Q: What does DD-PBE0 on HSE06 geometries give for an In-vacancy complex (VGe–InGe) in Ge (at the measured lattice, charge -2, spin 1/2, about C2h symmetry, nucleus: Ge with 4 Ge at 2.44 to 2.45 Å, 4.13 Å from the atom with the most spin, mean of 4 alike, the lower in isotropic coupling's size of 2 such) (remark: probably depends on the cell's size; sensitive to the k-mesh; the isotropic part lacks core polarization)?
A: The isotropic hyperfine coupling A_iso of the ⁷³Ge nucleus is -2.41 MHz and the uniaxial part (A∥ − A_iso)/2 of the Ge-73 hyperfine tensor is -1.25 MHz.

Task: estimate the r2SCAN on HSE06 geometries result for Ge on Ga's site next to N on O's site in beta-Ga2O3 [C2/m] (charge +1, spin 1/2, on the Ga site with 4 O at a mean 1.84 Å and the O site with 3 Ga at a mean 1.87 Å, about C1 symmetry, nucleus: Ge with 3 O at 1.76 to 1.77 Å and 1 N at 1.83 Å, part of the defect, 1.83 Å from the atom with the most spin) (remark: the isotropic part lacks core polarization).
Answer: isotropic hyperfine coupling A_iso of the ⁷³Ge nucleus 19.5 MHz and uniaxial part (A∥ − A_iso)/2 of the Ge-73 hyperfine tensor 0.59 MHz

Task: estimate the HSE06 hybrid DFT result for the F–Al complex (FO–AlGe) in alpha-quartz GeO2 [#152] (charge +1, spin 1/2, about C1 symmetry, nucleus: Ge with 4 O at 1.73 to 1.75 Å, 4.03 Å from the atom with the most spin) (remark: HSE06, which gave the structure, may spread the hole too far; the isotropic part lacks core polarization).
Answer: isotropic hyperfine coupling A_iso of the ⁷³Ge nucleus 2.76 MHz and uniaxial part (A∥ − A_iso)/2 of the Ge-73 hyperfine tensor -0.09 MHz